With r2SCAN, we obtain for Ca6IrAu (space group P-31c) a Ca 3d PDOS at EF (states/eV/Ca atom) of 0.45, an Ir 5d PDOS at EF (states/eV/Ir atom) of 0.14 and an Au 5d PDOS at EF (states/eV/Au atom) of 0.025. Calculations on V12Al3C8 (space group P63/mcm) with r2SCAN yield a reflectivity at 450 nm of 49 %, a reflectivity at 550 nm of 53 %, a reflectivity at 633 nm of 54 % and a reflectivity at 650 nm of 55 %. With HSE06, we obtain for RbCeMnSe3 (space group Cmcm, no. 63) a calculated band gap of 2.92 eV. With r2SCAN+rVV10, we obtain for La6AuSe5 (space group C2/m, no. 12) an elastic tensor component C46 of 20.0 GPa. With r2SCAN, we obtain for SrAg4As2 (space group P42/mnm) an E_f of -0.40 eV atom⁻¹. With r2SCAN shifted to the HSE06 gap, we obtain for AcRhTeO6 (space group P312) an E_onset (direct absorption, α = 1/μm) of 4.08 eV, a calculated absorption onset energy minus bandgap of 0.31 eV, an E_onset (direct absorption, α = 10/μm) of 4.26 eV, an α_dir(589 nm) of 0.00 per μm and an ideal solar conversion efficiency of a 0.5 micron thick PV cell without phonon-assisted absorption of 0.0 %. With r2SCAN+rVV10, we obtain for C8H2N10O9 (space group Fdd2, no. 43) a C–H nearest-neighbor distance of 1.08 Å, an O–N nearest-neighbor distance of 1.19 Å, a C–N nearest-neighbor distance of 1.30 Å, a nearest-neighbour N–N distance of 1.34 Å and a C–O nearest-neighbor distance of 1.35 Å. With r2SCAN+rVV10, we obtain for K2MgBr3F (space group Immm, no. 71) a hole effective mass along the a axis of 0.53 m_e, an effective hole mass parallel to b of 4.9 m_e and an effective mass of holes in the c direction of 9.2 m_e. With r2SCAN+U+rVV10, we obtain for TiICl2 (space group Amm2, no. 38) an absolute local spin moment on Ti including SOC of 0.76 μ_B. With HSE06, we obtain for CsAgB2Br8 (space group P-3, no. 147) a calculated band gap of 4.65 eV. Calculations on Hf2TiRh9 (space group P4/mmm, no. 123) with r2SCAN yield an elastic tensor component C11 of 360 GPa, an elastic tensor component C12 of 185 GPa, an elastic tensor component C13 of 186 GPa, an elastic tensor component C33 of 358 GPa, an elastic tensor component C44 of 164 GPa and an elastic tensor component C66 of 166 GPa. With r2SCAN, we obtain for Sc6Ru5Sn (space group Immm) a calculated SOC-corrected band gap of 0.00 eV. With r2SCAN, we obtain for MgAg3Ga7 (space group P3m1, no. 156) a hyperbolic bandwidth of 0.00 eV and a ⟨ε2^inter⟩ (800–2500 nm) of 89. Calculations on Sc2Ni2Ga3 (space group C2/m) with r2SCAN yield a shear modulus of elasticity of 57.3 GPa, a Young's modulus E of 148 GPa, a Poisson ratio of 0.29, a ρ of 6.37 g/cc, a modulus of hydrostatic compression of 117 GPa and a universal elastic anisotropy index of 0.94. With r2SCAN+U, we obtain for V3OF7 (space group C2221, no. 20) a shear modulus of elasticity of 40.5 GPa, a Young's modulus E of 106 GPa, a Poisson ratio of 0.31, a ρ of 3.45 g/cc, a modulus of hydrostatic compression of 86.3 GPa and a universal elastic anisotropy index of 2.2. Calculations on Ta2Pd9Ag (space group P4/mmm, no. 123) with r2SCAN (remark: metallic, and in good metals electrons carry most of the heat) yield a K/G of 2.31, a longitudinal sound velocity of 4.88 km/s, a transverse acoustic velocity of 2.56 km/s, a Debye sound velocity vD of 2.86 km/s, a ΘD of 343 K and a minimum lattice thermal conductivity of 0.90 W m-1 K-1.